Relaxed structures from a DFT study of these cases, among others:
- the reaction 1/2 H2(g) → H(surface) on initially bare Rh(111), after adsorbing 1.3 H per nm²
- the reaction H(g) → H(surface) on initially bare Rh(111), after adsorbing 1.3 H per nm²
- the removal of one surface atom as Rh(g) on initially bare Rh(111), after adsorbing 1.3 H per nm²
- the removal of one surface atom as Rh(g) on bare Rh(111)
- the reaction 1/2 H2(g) → H(surface) on initially bare Rh(111), after adsorbing 4.0 H per nm²
- the reaction H(g) → H(surface) on initially bare Rh(111), after adsorbing 4.0 H per nm²
- the removal of one surface atom as Rh(g) on initially bare Rh(111), after adsorbing 4.0 H per nm²
- the reaction 1/2 H2(g) → H(surface) on initially bare Rh(111), after adsorbing 5.4 H per nm²

They can include metastable forms and reference structures, such as a clean host or a free molecule. Learned potentials proposed many of the starting structures, and made any amorphous part.

The surface at one coverage (HRh60, net moment 8.1 μB), relaxed in r2SCAN+rVV10 with the first 24 atoms held:
61
Lattice="9.2788 0 0 -4.6394 8.0357 0 0 0 28" pbc="T T F"
Rh 3.093 0 2
Rh 7.732 0 2
Rh 0.773 1.339 2
Rh 5.413 1.339 2
Rh -1.546 2.679 2
Rh 3.093 2.679 2
Rh 0.773 4.018 2
Rh 5.413 4.018 2
Rh -1.546 5.357 2
Rh 3.093 5.357 2
Rh -3.866 6.696 2
Rh 0.773 6.696 2
Rh 1.546 0 4.187
Rh 6.186 0 4.187
Rh -0.773 1.339 4.187
Rh 3.866 1.339 4.187
Rh 1.546 2.679 4.187
Rh 6.186 2.679 4.187
Rh -0.773 4.018 4.187
Rh 3.866 4.018 4.187
Rh -3.093 5.357 4.187
Rh 1.546 5.357 4.187
Rh -0.773 6.696 4.187
Rh 3.866 6.696 4.187
Rh 0.001 0 6.366
Rh 2.319 1.338 6.366
Rh 6.959 1.339 6.364
Rh -0.002 2.681 6.36
Rh 4.638 2.675 6.36
Rh -2.32 4.018 6.366
Rh 2.32 4.017 6.364
Rh 0 5.358 6.366
Rh 4.64 5.357 6.366
Rh -2.32 6.696 6.365
Rh 2.324 6.696 6.36
Rh 0 8.035 6.366
Rh 0.775 1.337 8.544
Rh 5.412 1.34 8.545
Rh -1.545 2.678 8.545
Rh 3.095 2.678 8.545
Rh 0.773 4.016 8.545
Rh 5.414 4.019 8.545
Rh 3.092 5.358 8.545
Rh 0.771 6.696 8.544
Rh 3.092 8.034 8.545
Rh -1.547 5.357 8.553
Rh -3.865 6.696 8.553
Rh -1.547 8.034 8.553
Rh 1.532 0.026 10.719
Rh 6.188 0.003 10.695
Rh 8.503 1.339 10.694
Rh 3.875 1.354 10.698
Rh 1.55 2.681 10.695
Rh 6.188 2.676 10.694
Rh -0.765 4.004 10.697
Rh 3.864 4.018 10.694
Rh 6.172 5.332 10.719
Rh 1.548 5.354 10.694
Rh -0.743 6.696 10.719
Rh 3.851 6.697 10.697
H -2.318 6.698 11.681

The surface at one coverage (H3Rh60, net moment 1.6 μB), relaxed in r2SCAN+rVV10 with the first 24 atoms held:
63
Lattice="9.2788 0 0 -4.6394 8.0357 0 0 0 28" pbc="T T F"
Rh 3.093 0 2
Rh 7.732 0 2
Rh 0.773 1.339 2
Rh 5.413 1.339 2
Rh -1.546 2.679 2
Rh 3.093 2.679 2
Rh 0.773 4.018 2
Rh 5.413 4.018 2
Rh -1.546 5.357 2
Rh 3.093 5.357 2
Rh -3.866 6.696 2
Rh 0.773 6.696 2
Rh 1.546 0 4.187
Rh 6.186 0 4.187
Rh -0.773 1.339 4.187
Rh 3.866 1.339 4.187
Rh 1.546 2.679 4.187
Rh 6.186 2.679 4.187
Rh -0.773 4.018 4.187
Rh 3.866 4.018 4.187
Rh -3.093 5.357 4.187
Rh 1.546 5.357 4.187
Rh -0.773 6.696 4.187
Rh 3.866 6.696 4.187
Rh 0 0 6.368
Rh 4.642 -0.001 6.363
Rh 2.318 1.335 6.364
Rh 6.958 1.342 6.362
Rh -0.001 2.681 6.362
Rh 4.637 2.676 6.362
Rh -2.322 4.022 6.363
Rh 2.319 4.014 6.362
Rh 0.003 5.357 6.363
Rh 4.639 5.357 6.368
Rh -2.32 6.696 6.368
Rh 2.325 6.696 6.363
Rh 5.413 1.339 8.545
Rh -1.546 2.677 8.541
Rh 3.094 2.679 8.541
Rh 0.773 4.017 8.545
Rh 0.772 6.696 8.541
Rh 0.774 1.335 8.551
Rh 5.414 4.022 8.551
Rh -1.55 5.358 8.551
Rh 3.096 5.36 8.551
Rh -3.866 6.696 8.562
Rh -1.551 8.034 8.551
Rh 3.096 8.032 8.551
Rh 1.571 0.042 10.747
Rh 6.17 0.004 10.696
Rh -0.79 1.369 10.713
Rh 3.878 1.352 10.696
Rh 1.553 2.695 10.696
Rh 6.192 2.663 10.695
Rh -0.761 4.005 10.696
Rh 3.849 3.988 10.713
Rh -3.068 5.315 10.748
Rh 1.53 5.354 10.695
Rh -0.738 6.697 10.713
Rh 3.819 6.696 10.747
H -0.017 0.03 11.692
H 4.623 5.328 11.692
H -2.285 6.698 11.692

The surface at one coverage (H3Rh60, net moment 1.5 μB), relaxed in r2SCAN+rVV10 with the first 24 atoms held:
63
Lattice="9.2788 0 0 -4.6394 8.0357 0 0 0 28" pbc="T T F"
Rh 3.093 0 2
Rh 7.732 0 2
Rh 0.773 1.339 2
Rh 5.413 1.339 2
Rh -1.546 2.679 2
Rh 3.093 2.679 2
Rh 0.773 4.018 2
Rh 5.413 4.018 2
Rh -1.546 5.357 2
Rh 3.093 5.357 2
Rh -3.866 6.696 2
Rh 0.773 6.696 2
Rh 1.546 0 4.187
Rh 6.186 0 4.187
Rh -0.773 1.339 4.187
Rh 3.866 1.339 4.187
Rh 1.546 2.679 4.187
Rh 6.186 2.679 4.187
Rh -0.773 4.018 4.187
Rh 3.866 4.018 4.187
Rh -3.093 5.357 4.187
Rh 1.546 5.357 4.187
Rh -0.773 6.696 4.187
Rh 3.866 6.696 4.187
Rh 9.276 0.003 6.361
Rh 2.318 1.343 6.36
Rh 6.956 1.336 6.363
Rh -0.003 2.677 6.364
Rh 4.639 2.682 6.361
Rh -2.318 4.017 6.368
Rh 2.323 4.02 6.364
Rh 0.001 5.356 6.37
Rh 4.644 5.358 6.363
Rh -2.315 6.696 6.361
Rh 2.319 6.695 6.368
Rh -0.002 8.032 6.361
Rh 0.772 1.34 8.543
Rh 5.415 1.338 8.538
Rh 3.092 2.68 8.543
Rh 5.413 6.694 8.538
Rh -1.545 8.033 8.54
Rh 7.731 0 8.55
Rh -1.546 2.68 8.55
Rh 0.771 4.022 8.553
Rh 5.412 4.019 8.55
Rh -1.546 5.358 8.557
Rh 3.091 5.358 8.55
Rh 0.772 6.696 8.557
Rh 1.548 0.004 10.689
Rh 6.183 0.037 10.717
Rh -0.753 1.337 10.697
Rh 3.864 1.341 10.689
Rh 1.557 2.661 10.695
Rh 6.168 2.655 10.713
Rh -0.765 3.991 10.743
Rh 3.859 4 10.697
Rh 1.566 5.337 10.743
Rh 6.156 5.379 10.717
Rh -0.796 6.737 10.72
Rh 3.897 6.702 10.713
H 6.942 4.003 11.688
H 0.007 5.346 11.69
H 2.342 6.702 11.689

The surface at one coverage (H4Rh60, net moment 1.5 μB), relaxed in r2SCAN+rVV10 with the first 24 atoms held:
64
Lattice="9.2788 0 0 -4.6394 8.0357 0 0 0 28" pbc="T T F"
Rh 3.093 0 2
Rh 7.732 0 2
Rh 0.773 1.339 2
Rh 5.413 1.339 2
Rh -1.546 2.679 2
Rh 3.093 2.679 2
Rh 0.773 4.018 2
Rh 5.413 4.018 2
Rh -1.546 5.357 2
Rh 3.093 5.357 2
Rh -3.866 6.696 2
Rh 0.773 6.696 2
Rh 1.546 0 4.187
Rh 6.186 0 4.187
Rh -0.773 1.339 4.187
Rh 3.866 1.339 4.187
Rh 1.546 2.679 4.187
Rh 6.186 2.679 4.187
Rh -0.773 4.018 4.187
Rh 3.866 4.018 4.187
Rh -3.093 5.357 4.187
Rh 1.546 5.357 4.187
Rh -0.773 6.696 4.187
Rh 3.866 6.696 4.187
Rh 0.001 0 6.367
Rh 4.64 0 6.367
Rh 2.32 1.339 6.353
Rh 6.959 1.339 6.353
Rh 0.001 2.678 6.367
Rh 4.64 2.679 6.367
Rh -2.319 4.018 6.367
Rh 2.32 4.018 6.367
Rh 0 5.357 6.353
Rh 4.64 5.357 6.353
Rh -2.319 6.696 6.367
Rh 2.32 6.696 6.367
Rh 3.092 0 8.548
Rh 7.732 0 8.548
Rh 0.774 1.338 8.548
Rh 5.413 1.338 8.548
Rh 3.092 2.677 8.549
Rh 7.732 2.677 8.549
Rh 0.773 4.018 8.548
Rh 5.412 4.018 8.548
Rh -1.546 5.356 8.548
Rh 3.094 5.356 8.548
Rh 0.773 6.695 8.549
Rh 5.412 6.695 8.549
Rh -0.752 1.34 10.716
Rh 3.887 1.34 10.716
Rh 1.537 2.696 10.716
Rh 6.177 2.696 10.716
Rh -0.782 4.001 10.716
Rh 3.857 4.001 10.716
Rh -3.072 5.358 10.716
Rh 1.568 5.358 10.716
Rh -0.782 6.714 10.716
Rh 3.857 6.714 10.715
Rh -3.102 8.019 10.716
Rh 1.538 8.019 10.716
H 2.322 1.341 11.69
H 6.961 1.341 11.69
H 0.003 5.359 11.69
H 4.642 5.358 11.69

The surface at one coverage (H6Rh60, net moment 2 μB), relaxed in r2SCAN+rVV10 with the first 24 atoms held:
66
Lattice="9.2788 0 0 -4.6394 8.0357 0 0 0 28" pbc="T T F"
Rh 3.093 0 2
Rh 7.732 0 2
Rh 0.773 1.339 2
Rh 5.413 1.339 2
Rh -1.546 2.679 2
Rh 3.093 2.679 2
Rh 0.773 4.018 2
Rh 5.413 4.018 2
Rh -1.546 5.357 2
Rh 3.093 5.357 2
Rh -3.866 6.696 2
Rh 0.773 6.696 2
Rh 1.546 0 4.187
Rh 6.186 0 4.187
Rh -0.773 1.339 4.187
Rh 3.866 1.339 4.187
Rh 1.546 2.679 4.187
Rh 6.186 2.679 4.187
Rh -0.773 4.018 4.187
Rh 3.866 4.018 4.187
Rh -3.093 5.357 4.187
Rh 1.546 5.357 4.187
Rh -0.773 6.696 4.187
Rh 3.866 6.696 4.187
Rh 0.003 0.001 6.364
Rh 4.64 0 6.369
Rh 2.32 1.34 6.353
Rh 6.96 1.338 6.353
Rh 0 2.679 6.369
Rh 4.643 2.678 6.364
Rh 2.318 4.02 6.364
Rh 6.958 4.015 6.364
Rh -0.001 5.357 6.353
Rh 4.639 5.357 6.351
Rh -2.32 6.699 6.364
Rh 2.318 6.694 6.364
Rh 7.731 0.003 8.544
Rh 3.091 2.675 8.544
Rh 5.412 4.018 8.543
Rh -1.543 5.357 8.544
Rh 3.093 5.357 8.543
Rh -3.866 6.696 8.543
Rh 3.093 0.001 8.551
Rh 0.774 1.339 8.551
Rh 5.413 1.339 8.552
Rh 7.732 2.678 8.552
Rh 0.772 4.018 8.551
Rh 0.773 6.695 8.551
Rh 8.513 1.317 10.738
Rh 3.874 1.363 10.737
Rh 1.563 2.697 10.737
Rh 6.168 2.71 10.716
Rh -0.796 4.024 10.737
Rh 3.859 4.006 10.71
Rh -3.077 5.358 10.71
Rh 1.583 5.358 10.716
Rh -0.796 6.692 10.738
Rh 3.859 6.71 10.71
Rh -3.11 8.005 10.715
Rh 1.563 8.019 10.737
H 4.64 0.001 11.698
H 6.967 1.328 11.699
H 2.328 1.353 11.7
H 0 2.679 11.698
H -0.014 5.359 11.699
H 4.64 5.358 11.689

The surface at one coverage (H6Rh60, net moment 2 μB), relaxed in r2SCAN+rVV10 with the first 24 atoms held:
66
Lattice="9.2788 0 0 -4.6394 8.0357 0 0 0 28" pbc="T T F"
Rh 3.093 0 2
Rh 7.732 0 2
Rh 0.773 1.339 2
Rh 5.413 1.339 2
Rh -1.546 2.679 2
Rh 3.093 2.679 2
Rh 0.773 4.018 2
Rh 5.413 4.018 2
Rh -1.546 5.357 2
Rh 3.093 5.357 2
Rh -3.866 6.696 2
Rh 0.773 6.696 2
Rh 1.546 0 4.187
Rh 6.186 0 4.187
Rh -0.773 1.339 4.187
Rh 3.866 1.339 4.187
Rh 1.546 2.679 4.187
Rh 6.186 2.679 4.187
Rh -0.773 4.018 4.187
Rh 3.866 4.018 4.187
Rh -3.093 5.357 4.187
Rh 1.546 5.357 4.187
Rh -0.773 6.696 4.187
Rh 3.866 6.696 4.187
Rh 4.638 0.002 6.368
Rh 2.322 1.343 6.357
Rh 6.956 1.334 6.364
Rh -0.005 2.679 6.357
Rh 4.636 2.679 6.357
Rh -2.317 4.014 6.357
Rh 2.316 4.024 6.364
Rh -0.001 5.356 6.368
Rh 4.642 5.361 6.357
Rh -2.313 6.696 6.364
Rh 2.322 6.696 6.368
Rh -4.637 8.032 6.357
Rh 0.773 1.339 8.531
Rh -1.546 2.679 8.542
Rh 3.093 2.677 8.541
Rh 5.413 4.018 8.531
Rh 5.411 6.696 8.542
Rh 5.413 1.336 8.553
Rh 0.774 4.021 8.553
Rh -1.544 5.359 8.553
Rh 3.09 5.358 8.553
Rh 0.773 6.697 8.571
Rh -1.544 8.033 8.553
Rh 3.09 8.034 8.553
Rh 1.514 0.024 10.71
Rh -0.737 1.357 10.71
Rh 3.85 1.37 10.711
Rh 1.543 2.64 10.71
Rh 6.183 2.719 10.71
Rh -0.79 3.989 10.711
Rh 3.903 4.002 10.71
Rh 6.154 5.335 10.71
Rh 3.901 6.697 10.711
Rh 6.2 0.024 10.776
Rh 1.56 5.334 10.775
Rh -0.8 6.697 10.775
H 4.631 0.017 11.709
H 6.983 1.378 11.703
H 2.344 3.979 11.702
H -0.009 5.34 11.709
H -2.365 6.698 11.702
H 2.337 6.698 11.709

The surface at one coverage (H9Rh60, net moment 2.4 μB), relaxed in r2SCAN+rVV10 with the first 24 atoms held:
69
Lattice="9.2788 0 0 -4.6394 8.0357 0 0 0 28" pbc="T T F"
Rh 3.093 0 2
Rh 7.732 0 2
Rh 0.773 1.339 2
Rh 5.413 1.339 2
Rh -1.546 2.679 2
Rh 3.093 2.679 2
Rh 0.773 4.018 2
Rh 5.413 4.018 2
Rh -1.546 5.357 2
Rh 3.093 5.357 2
Rh -3.866 6.696 2
Rh 0.773 6.696 2
Rh 1.546 0 4.187
Rh 6.186 0 4.187
Rh -0.773 1.339 4.187
Rh 3.866 1.339 4.187
Rh 1.546 2.679 4.187
Rh 6.186 2.679 4.187
Rh -0.773 4.018 4.187
Rh 3.866 4.018 4.187
Rh -3.093 5.357 4.187
Rh 1.546 5.357 4.187
Rh -0.773 6.696 4.187
Rh 3.866 6.696 4.187
Rh 0.002 0.001 6.353
Rh 4.637 0 6.354
Rh 2.318 1.342 6.365
Rh 6.962 1.337 6.358
Rh 0.003 2.683 6.359
Rh 4.641 2.674 6.359
Rh -2.319 4.018 6.353
Rh 2.319 4.016 6.353
Rh -0.003 5.361 6.364
Rh 4.642 5.353 6.357
Rh -2.323 6.698 6.36
Rh 2.319 6.696 6.352
Rh 7.735 0 8.531
Rh 5.41 1.339 8.541
Rh -1.544 2.681 8.543
Rh 5.414 4.016 8.54
Rh 3.091 5.352 8.53
Rh -3.862 6.698 8.542
Rh 0.769 6.696 8.542
Rh 3.091 0 8.556
Rh 0.775 1.34 8.553
Rh 3.091 2.676 8.551
Rh 0.773 4.015 8.551
Rh -1.546 5.358 8.552
Rh 6.221 0.003 10.7
Rh 8.463 1.324 10.728
Rh 6.191 2.665 10.726
Rh 3.88 4.06 10.726
Rh 1.574 5.388 10.725
Rh 6.152 5.358 10.729
Rh 3.843 6.681 10.697
Rh 3.884 1.343 10.76
Rh 1.549 2.68 10.761
Rh -0.779 4.008 10.758
Rh -0.754 6.694 10.761
Rh -3.106 8.022 10.76
H 4.67 0.002 11.713
H 2.323 1.332 11.717
H -0.023 2.662 11.713
H 4.654 2.696 11.707
H 6.943 4.008 11.708
H 2.341 4.056 11.709
H 0.023 5.362 11.712
H -2.329 6.688 11.714
H 4.598 8.018 11.705

The surface at one coverage (H12Rh60, net moment 2.2 μB), relaxed in r2SCAN+rVV10 with the first 24 atoms held:
72
Lattice="9.2788 0 0 -4.6394 8.0357 0 0 0 28" pbc="T T F"
Rh 3.093 0 2
Rh 7.732 0 2
Rh 0.773 1.339 2
Rh 5.413 1.339 2
Rh -1.546 2.679 2
Rh 3.093 2.679 2
Rh 0.773 4.018 2
Rh 5.413 4.018 2
Rh -1.546 5.357 2
Rh 3.093 5.357 2
Rh -3.866 6.696 2
Rh 0.773 6.696 2
Rh 1.546 0 4.187
Rh 6.186 0 4.187
Rh -0.773 1.339 4.187
Rh 3.866 1.339 4.187
Rh 1.546 2.679 4.187
Rh 6.186 2.679 4.187
Rh -0.773 4.018 4.187
Rh 3.866 4.018 4.187
Rh -3.093 5.357 4.187
Rh 1.546 5.357 4.187
Rh -0.773 6.696 4.187
Rh 3.866 6.696 4.187
Rh 0 -0.001 6.353
Rh 4.639 -0.001 6.353
Rh 2.32 1.339 6.353
Rh 6.959 1.339 6.352
Rh 0 2.678 6.353
Rh 4.639 2.678 6.353
Rh -2.32 4.017 6.353
Rh 2.32 4.017 6.352
Rh 0 5.357 6.353
Rh 4.639 5.357 6.353
Rh -2.32 6.696 6.352
Rh 2.32 6.696 6.353
Rh 3.092 -0.001 8.54
Rh 7.732 -0.001 8.54
Rh 0.773 1.338 8.54
Rh 5.412 1.338 8.54
Rh 3.093 2.678 8.54
Rh 7.732 2.678 8.54
Rh 0.773 4.017 8.54
Rh 5.412 4.017 8.54
Rh -1.547 5.356 8.54
Rh 3.092 5.356 8.54
Rh -3.866 6.695 8.54
Rh 0.773 6.695 8.54
Rh 1.548 0 10.745
Rh 6.187 0 10.745
Rh -0.772 1.339 10.745
Rh 3.867 1.339 10.745
Rh 1.548 2.679 10.745
Rh 6.187 2.679 10.745
Rh -0.772 4.018 10.745
Rh 3.867 4.018 10.745
Rh -3.092 5.357 10.745
Rh 1.548 5.357 10.745
Rh -0.772 6.696 10.745
Rh 3.867 6.696 10.745
H 2.322 1.338 11.719
H 6.96 1.339 11.719
H 0.002 2.68 11.719
H 4.642 2.677 11.719
H -2.316 4.016 11.719
H 2.322 4.016 11.719
H 0 5.356 11.719
H 4.64 5.357 11.718
H -2.317 6.697 11.718
H 2.323 6.697 11.719
H -4.637 8.033 11.719
H 0.002 8.035 11.719

The surface at one coverage (H18Rh60, net moment 1.7 μB), relaxed in r2SCAN+rVV10 with the first 24 atoms held:
78
Lattice="9.2788 0 0 -4.6394 8.0357 0 0 0 28" pbc="T T F"
Rh 3.093 0 2
Rh 7.732 0 2
Rh 0.773 1.339 2
Rh 5.413 1.339 2
Rh -1.546 2.679 2
Rh 3.093 2.679 2
Rh 0.773 4.018 2
Rh 5.413 4.018 2
Rh -1.546 5.357 2
Rh 3.093 5.357 2
Rh -3.866 6.696 2
Rh 0.773 6.696 2
Rh 1.546 0 4.187
Rh 6.186 0 4.187
Rh -0.773 1.339 4.187
Rh 3.866 1.339 4.187
Rh 1.546 2.679 4.187
Rh 6.186 2.679 4.187
Rh -0.773 4.018 4.187
Rh 3.866 4.018 4.187
Rh -3.093 5.357 4.187
Rh 1.546 5.357 4.187
Rh -0.773 6.696 4.187
Rh 3.866 6.696 4.187
Rh -0.005 0.009 6.343
Rh 2.323 1.336 6.34
Rh -0.005 2.679 6.348
Rh 4.641 2.67 6.342
Rh -2.325 4.027 6.343
Rh 2.323 4.011 6.347
Rh 0.003 5.354 6.34
Rh -2.325 6.697 6.348
Rh 2.322 6.688 6.342
Rh 0.003 8.028 6.347
Rh 6.961 1.34 6.355
Rh 4.641 5.358 6.355
Rh 3.109 0.024 8.512
Rh 7.709 0.001 8.543
Rh 0.778 1.345 8.536
Rh 5.411 1.332 8.53
Rh 3.101 2.673 8.529
Rh 7.719 2.654 8.529
Rh 0.79 4.042 8.512
Rh 5.389 4.018 8.543
Rh -1.541 5.363 8.536
Rh 3.091 5.35 8.53
Rh 0.781 6.691 8.529
Rh 5.399 6.672 8.529
H 9.262 0.014 9.793
H -0.021 2.665 9.794
H 6.943 4.032 9.796
H -2.341 6.683 9.792
Rh 1.562 0.011 10.842
Rh 6.167 0.002 10.764
Rh 3.863 1.351 10.773
Rh 1.571 2.689 10.814
Rh 6.158 2.654 10.797
Rh -0.758 4.029 10.842
Rh 3.847 4.02 10.764
Rh 1.544 5.368 10.773
Rh -0.748 6.707 10.814
Rh 3.839 6.672 10.797
Rh 8.48 1.328 11.222
Rh 6.16 5.346 11.222
H 3.137 0.024 11.778
H 5.383 1.304 11.761
H 3.121 2.666 11.765
H 5.328 3.924 11.836
H 0.818 4.041 11.778
H 3.063 5.322 11.761
H 0.801 6.684 11.765
H 3.009 7.941 11.837
H 0.876 1.382 11.864
H 7.662 2.751 11.859
H -1.443 5.401 11.864
H 5.342 6.769 11.859
H 8.486 1.314 12.751
H 6.166 5.331 12.751

The surface at one coverage (H18Rh60, net moment 2.1 μB), relaxed in r2SCAN+rVV10 with the first 24 atoms held:
78
Lattice="9.2788 0 0 -4.6394 8.0357 0 0 0 28" pbc="T T F"
Rh 3.093 0 2
Rh 7.732 0 2
Rh 0.773 1.339 2
Rh 5.413 1.339 2
Rh -1.546 2.679 2
Rh 3.093 2.679 2
Rh 0.773 4.018 2
Rh 5.413 4.018 2
Rh -1.546 5.357 2
Rh 3.093 5.357 2
Rh -3.866 6.696 2
Rh 0.773 6.696 2
Rh 1.546 0 4.187
Rh 6.186 0 4.187
Rh -0.773 1.339 4.187
Rh 3.866 1.339 4.187
Rh 1.546 2.679 4.187
Rh 6.186 2.679 4.187
Rh -0.773 4.018 4.187
Rh 3.866 4.018 4.187
Rh -3.093 5.357 4.187
Rh 1.546 5.357 4.187
Rh -0.773 6.696 4.187
Rh 3.866 6.696 4.187
Rh 0.001 0.003 6.348
Rh 2.327 1.339 6.348
Rh -0.005 2.67 6.345
Rh 4.642 2.687 6.346
Rh 6.95 4.019 6.346
Rh -0.005 5.349 6.349
Rh 4.633 5.366 6.342
Rh 2.315 6.696 6.348
Rh 0.008 8.034 6.345
Rh 6.961 1.334 6.35
Rh 2.313 4.018 6.352
Rh -2.318 6.701 6.352
Rh 3.1 0.003 8.54
Rh 5.383 1.344 8.524
Rh -1.537 2.706 8.523
Rh 0.767 4.013 8.54
Rh 5.409 4.023 8.546
Rh 3.095 5.333 8.524
Rh -3.847 6.682 8.524
Rh 7.72 0.019 8.597
Rh 0.783 1.362 8.551
Rh 3.089 2.68 8.55
Rh -1.547 5.36 8.55
Rh 0.748 6.699 8.551
H 6.933 1.388 9.625
H -0.073 0.167 9.734
H 2.213 6.844 9.736
Rh 3.884 1.324 10.738
Rh 1.548 2.68 10.738
Rh -0.77 3.995 10.739
Rh -0.777 6.695 10.738
Rh 3.874 6.68 10.749
Rh 1.553 0.004 10.81
Rh 6.209 2.638 10.772
Rh 3.877 4.009 10.767
Rh 6.186 5.343 10.767
Rh 1.54 5.353 10.81
Rh -0.723 1.332 11.572
Rh 1.526 7.988 11.572
H 2.396 1.33 11.704
H 4.627 2.685 11.714
H -2.318 4.032 11.714
H 2.34 4.037 11.744
H -0.03 5.285 11.704
H -2.348 6.689 11.744
H 4.665 5.314 11.753
H 4.448 0.019 11.876
H 0.079 2.853 11.876
H 6.798 1.618 12.068
H 3.229 7.798 12.082
H 0.584 0.412 12.178
H 1.669 6.396 12.178
H 5.962 0.01 13.074
H -0.671 1.537 13.074

A gas (HRh, net moment 2 μB), relaxed in r2SCAN+rVV10:
2
HRh
Rh 0.052 0.032 -0.772
H -0.052 -0.032 0.772
